Simulation summary

Q: What does r2SCAN meta-GGA give for a random alloy of Y0.875Sc0.125VO4 in No. 141?
A: The ΔE_mix is 4.3 meV per atom, the regular-solution coefficient of the mixing energy is 0.234 eV per shared site, the D_calc is 4.19 g/cm^3 and the volume expansion relative to Vegard's rule is 0.0 %.

Task: estimate the r²SCAN+U result for the (010) face of monoclinic potassium trifluorochromate(II) (top layer a half-occupied layer of K, then F, from the bulk band edges).
Answer: electron affinity (EA) 0.71 eV

Q: What does r²SCAN+rVV10 with HSE06 band edges give for interstitial H in ThNI in P4/nmm?
A: The (+1/−1) thermodynamic transition level above the valence band edge is 2.40 eV and the (+1/−1) thermodynamic transition level below the conduction band edge is 1.32 eV.

Task: estimate the r2SCAN meta-GGA result for BCoMgO4 in No. 62.
Answer: E_form -2.32 eV/atom

Task: estimate the r²SCAN with HSE06 band edges result for O vacancy in Ba3Sn2O7 in I4/mmm (site 2b at 0 0 0.5, in the growth that favours it most) (remark: further charges may be stable).
Answer: formation energy (charge +2, Fermi level at VBM) -3.96 eV, formation energy (charge +1, Fermi level at VBM) -1.36 eV and formation energy (charge 0, Fermi level at VBM) 1.34 eV

Q: What does r2SCAN meta-GGA give for an O20Sn7Ti3(100) slab in No. 65 (top layer 5 O, then Ti3Sn7O10)?
A: The surface energy is 1.18 J m-2.

Q: What does HSE06 hybrid DFT give for La on Hf's site in monoclinic HfO2 in P21/c (remark: the host may rearrange around La_Hf(+1); the host may rearrange around La_Hf(+2))?
A: The (+2/+1) thermodynamic transition level above the valence band edge is 0.21 eV and the (+2/+1) thermodynamic transition level below the conduction band edge is 5.48 eV.

Task: estimate the r²SCAN with HSE06 band edges result for a Ge self-interstitial (Ge_i) in magnesium orthogermanate in No. 74 (at the chemical potential limit most favorable to the defect) (remark: further charges may be stable).
Answer: formation energy (charge +4, Fermi level at VBM) -8.08 eV, formation energy (charge +3, Fermi level at VBM) -4.42 eV, formation energy (charge +2, Fermi level at VBM) -1.37 eV, formation energy (charge +1, Fermi level at VBM) 3.24 eV and formation energy (charge 0, Fermi level at VBM) 6.83 eV

Q: What does HSE06 hybrid DFT give for a magnesium tetraphosphide(001) slab in No. 14 (top layer a half-occupied layer of P, then Mg, from the bulk band edges)?
A: The E_vac − E_VBM is 4.98 eV.

Q: What does HSE06 hybrid DFT give for the complex formed by a Si atom occupying a Hf lattice site and a vacancy on the Zr sublattice (Si_Hf–V_Zr) in hafnium zirconate in No. 7 (chemically ordered alloy) (remark: the host may rearrange around Si_Hf–v_Zr(-1); Si_Hf–v_Zr can rearrange into a lower defect; the host may rearrange around v_Zr(-1); v_Zr can rearrange into a lower defect)?
A: The association energy (positive if bound) for Si_Hf⁰ + V_Zr⁻¹ → (Si_Hf-V_Zr)⁻¹ is 0.93 eV.

Task: estimate the r²SCAN+rVV10 result for Sr2AuAl in R3m.
Answer: E_form -0.48 eV/atom

Task: estimate the r2SCAN meta-GGA result for interstitial In (In_i) diffusion in rutile stannic oxide (q = +3).
Answer: energy barrier for migration along [0 0 1] 0.40 eV and 3D migration energy Em (upper bound) 1.56 eV

Q: What does HSE06 hybrid DFT give for a barium bismuth tantalate(001) slab in No. 139 (top layer 2 O, then Ta, from the bulk band edges)?
A: The E_vac − E_VBM is 7.36 eV.

Q: What does HSE06 hybrid DFT give for interstitial vanadium diffusion in tetragonal stannous oxide (q = +3) (remark: The search reached its limit of time before it had tried every likely hop, so a lower path is likelier than usual; r2SCAN's barrier changed by +0.93 eV from the smaller supercell to the larger, so it may not be converged in the cell's size; The lowest form's or the saddle's largest moves, in the smaller cell and then in HSE06, add up to over 0.8 Å, so HSE06's value is less sure)?
A: The barrier to migration along the (0 0 1) plane is 1.33 eV.

Task: estimate the HSE06 hybrid DFT result for a vacancy on the H sublattice (V_H) in C14H11LiO4 in No. 2 (2i position, fractional coordinates 0.03, 0.44, 0.92).
Answer: (+1/0) thermodynamic transition level above the valence band edge 0.01 eV, (+1/0) thermodynamic transition level below the conduction band edge 4.43 eV, (0/−1) thermodynamic transition level above the valence band edge 4.29 eV and (0/−1) thermodynamic transition level below the conduction band edge 0.15 eV

Task: estimate the r2SCAN meta-GGA result for a dilute Mo solute in CuAu-I-type platinum manganese (remark: it replaces Mn; with a chemical potential of -1.23 eV for the replaced atom).
Answer: solution energy referenced to the solute's elemental chemical potential 0.27 eV

Task: estimate the DD-RSH-CAM result for a Cd self-interstitial (Cd_i) in wurtzite cadmium(II) selenide (remark: further charges may be stable).
Answer: zero-phonon line for hole capture in charge state +1 1.83 eV, reorganisation energy λ for hole capture by a centre of charge +1 0.50 eV, mean energy of the phonons coupled to hole capture by a centre of charge +1 17 meV, Huang–Rhys factor (lower bound) for hole capture in the +1 charge state 29.4, classical nonradiative hole-trapping barrier (defect charge +1 before capture) 0.87 eV and free-to-bound emission peak (radiative hole capture, initial q = +1) 1.33 eV

Q: What does r²SCAN+rVV10 give for C4H5CdN2O4P in P21/c?
A: The single-layer strain on separation from the parent crystal is -0.5 %, the interlayer distance in the bulk crystal is 12.36 Å and the minimum interlayer atom–atom distance is 2.31 Å.

Q: What does r2SCAN meta-GGA give for Al and Ga on each other's sites in AlGa3O6 in No. 2 (charge: 0)?
A: The defect formation energy E_form of a closely spaced antisite pair is 0.01 eV.

Task: estimate the r²SCAN+U+rVV10 result for a chromium(V) fluoride(110) slab in No. 57 (top layer F, then 2 F, from the bulk band edges).
Answer: electron affinity (EA) 8.23 eV

Task: estimate the r²SCAN with HSE06 band edges result for Mg vacancy in Mg3Al2Si3O12 in Ia-3d (remark: further charges may be stable).
Answer: luminescence band width at room temperature for capture of an electron by the defect with charge -1 0.85 eV

Q: What does r²SCAN+rVV10 give for an Au2Te3Ti(100) slab in No. 12 (top layer Au, then Te)?
A: The mean in-plane tensile surface stress is -0.1 N/m.

Q: What does r2SCAN meta-GGA give for a neutral vacancy on the O sublattice (V_O) in rhombohedral lanthanum aluminum oxide in No. 167 (O-rich)?
A: The energy of formation is 6.71 eV.

Task: estimate the r²SCAN+U result for a CoNa4O4(10-1) slab in No. 2 (top layer Na, then NaO).
Answer: change in distance of the outermost Na atoms from the slab midplane on relaxation -0.41 Å